[G0W0@r2SCAN] monoclinic Y₂Zr₄O₁₁ [Cm, no. 8], start: r²SCAN, carriers: holes: mh* (G0W0, lightest direction) = 1.03 mₑ, mh* (G0W0, heaviest direction) = 7.62 mₑ, assured hole DOS mass mdh from single-shot GW = 2.16 mₑ, hole Fermi-surface complexity factor from one-shot GW = 2.8, assured hole complexity factor (G0W0) = 1.7
[G0W0@r2SCAN] hexagonal SiC [P6₃, no. 173], start: r²SCAN, carriers: holes: mh* (G0W0, lightest direction) = 0.31 mₑ, mh* (G0W0, heaviest direction) = 1.45 mₑ, assured hole DOS mass mdh from single-shot GW = 0.83 mₑ, hole Fermi-surface complexity factor from one-shot GW = 1.4, assured hole complexity factor (G0W0) = 1.4
[G0W0@r2SCAN] trigonal Ba₂In₄AsP₃ [P3m1, no. 156], start: r²SCAN, carriers: holes: mh* (G0W0, lightest direction) = 0.07 mₑ, mh* (G0W0, heaviest direction) = 0.41 mₑ, assured hole DOS mass mdh from single-shot GW = 0.21 mₑ, hole Fermi-surface complexity factor from one-shot GW = 1.6, assured hole complexity factor (G0W0) = 1.6
[G0W0@r2SCAN] Y₂Zr₂O₇ pyrochlore, start: r²SCAN, carriers: holes: mh* (G0W0, lightest direction) = 1.77 mₑ, mh* (G0W0, heaviest direction) = 1.77 mₑ, assured hole DOS mass mdh from single-shot GW = 3.68 mₑ, hole Fermi-surface complexity factor from one-shot GW = 7.6, assured hole complexity factor (G0W0) = 2.4
[G0W0@r2SCAN] triclinic Cd₂GeSiAs₂P₂ [P1, no. 1], start: r²SCAN, carriers: holes: mh* (G0W0, lightest direction) = 0.17 mₑ, mh* (G0W0, heaviest direction) = 0.70 mₑ, assured hole DOS mass mdh from single-shot GW = 0.35 mₑ, hole Fermi-surface complexity factor from one-shot GW = 1.1, assured hole complexity factor (G0W0) = 1.1
[G0W0@r2SCAN] monoclinic ThHfO₄ [P2₁/c, no. 14], start: r²SCAN, carriers: holes: mh* (G0W0, lightest direction) = 3.30 mₑ, mh* (G0W0, heaviest direction) = 10.54 mₑ, assured hole DOS mass mdh from single-shot GW = 5.02 mₑ, hole Fermi-surface complexity factor from one-shot GW = 1.5, assured hole complexity factor (G0W0) = 1.5
[G0W0@r2SCAN] CdZnSbAs [P212121], start: r²SCAN, carriers: holes: mh* (G0W0, lightest direction) = 0.16 mₑ, mh* (G0W0, heaviest direction) = 0.45 mₑ, assured hole DOS mass mdh from single-shot GW = 0.25 mₑ, hole Fermi-surface complexity factor from one-shot GW = 1.0, assured hole complexity factor (G0W0) = 1.0
[G0W0@r2SCAN] trigonal HfW₂O₈ [P-3m1, no. 164], start: r²SCAN, carriers: holes: mh* (G0W0, lightest direction) = 3.87 mₑ, mh* (G0W0, heaviest direction) = 5.49 mₑ, assured hole DOS mass mdh from single-shot GW = 5.71 mₑ, hole Fermi-surface complexity factor from one-shot GW = 5.7, assured hole complexity factor (G0W0) = 1.9
[G0W0@r2SCAN] Ir4Sb9As3 [R3], start: r²SCAN, carriers: holes: mh* (G0W0, lightest direction) = 0.11 mₑ, mh* (G0W0, heaviest direction) = 0.11 mₑ, assured hole DOS mass mdh from single-shot GW = 0.10 mₑ, hole Fermi-surface complexity factor from one-shot GW = 0.9, assured hole complexity factor (G0W0) = 0.9
[G0W0@r2SCAN] ScSiSe3 [P-31m], start: r²SCAN, carriers: holes: mh* (G0W0, lightest direction) = 0.90 mₑ, mh* (G0W0, heaviest direction) = 2.42 mₑ, assured hole DOS mass mdh from single-shot GW = 2.49 mₑ, hole Fermi-surface complexity factor from one-shot GW = 4.6, assured hole complexity factor (G0W0) = 3.2
[G0W0@r2SCAN] RhSCl [P63mc], start: r²SCAN, carriers: holes: mh* (G0W0, lightest direction) = 1.65 mₑ, mh* (G0W0, heaviest direction) = 3.26 mₑ, assured hole DOS mass mdh from single-shot GW = 3.97 mₑ, hole Fermi-surface complexity factor from one-shot GW = 2.9, assured hole complexity factor (G0W0) = 2.9
[G0W0@r2SCAN] tetragonal CdSiAs₂ [P-42c, no. 112], start: r²SCAN, carriers: holes: mh* (G0W0, lightest direction) = 0.16 mₑ, mh* (G0W0, heaviest direction) = 0.46 mₑ, assured hole DOS mass mdh from single-shot GW = 0.29 mₑ, hole Fermi-surface complexity factor from one-shot GW = 1.1, assured hole complexity factor (G0W0) = 1.1
[G0W0@r2SCAN] hexagonal RbNbS₂ [P-6m2, no. 187], start: r²SCAN, carriers: holes: mh* (G0W0, lightest direction) = 0.49 mₑ, mh* (G0W0, heaviest direction) = 0.76 mₑ, assured hole DOS mass mdh from single-shot GW = 0.64 mₑ, hole Fermi-surface complexity factor from one-shot GW = 1.0, assured hole complexity factor (G0W0) = 1.0